First-principles data

Calculations on a N–Sn defect pair (N_O–Sn_Hf) in monoclinic hafnium(IV) oxide in #14 (charge 0, spin 1/2, on the O site with 3 Hf at a mean 2.08 Å, about C1 symmetry, nucleus: O with 3 Hf at 2.03 to 2.14 Å, 2.87 Å from the atom with the most spin) with r2SCAN on HSE06 geometries (remark: this charge is never the stable one; in a test radical the isotropic part was over 25% off the all-electron value) yield an isotropic hyperfine parameter a for ¹⁷O of -8.69 MHz and an anisotropic ¹⁷O hyperfine coupling constant b (A∥ = a + 2b) of -5.13 MHz.